Computed values

## monoclinic In3O14Sb2Y3 (space group C2/m)
r²SCAN results
magnetization M: 0.00 Bohr magnetons per atom

## tetragonal AsIn2LiS2 (space group I-4m2)
HSE06 results
ΔHf: -0.80 eV per atom

## rhombohedral GeS (space group R-3m), temperature: 300, bands: hse06, carriers: holes, doping: 19
phonons at Γ and the response to a field (r2SCAN+rVV10) results
static dielectric constant εs (AMSET input): 22.7
effective polar-optical-phonon (POP) energy: 39 meV

## monoclinic BaCrO6Te (space group C2)
r²SCAN results
atomic volume: 14.8 Å3/atom